First-principles data

At the SevenNet-l3i5 (machine-learned potential) level, TaSiC2 (space group #115) shows an energy of formation of -0.01 eV/atom.
According to PBEsol, NiCoSi2 (space group P4/mmm) has an energy of formation of -0.47 eV/atom.
At the PBE level, CrAu4Ag (space group Cmc21) shows an energy of formation of 0.13 eV/atom.
According to PBE, Er2Mn7P4 (space group Pmn21) has an energy of formation of -0.71 eV/atom.